ordered In2Se2.5S0.5 [C2/m] by r2SCAN+rVV10 → B0 49 GPa
Cs11Sb3O13 [P-1] by r2SCAN → B0 24 GPa
BaYS2 [R-3m] by r2SCAN → B0 68 GPa
ZrTi3N4 [Pm-3m] by r2SCAN+rVV10 → B0 286 GPa
ZnSc2Se4 [P6_3mc] by r2SCAN → B0 66 GPa
Zr5Ir3Au7 [Cm] by r2SCAN → B0 171 GPa
yttrium oxyhydroxide [I4/m] by r2SCAN → B0 66 GPa
AlSiNTe2 [P3m1] by r2SCAN+rVV10 → B0 30 GPa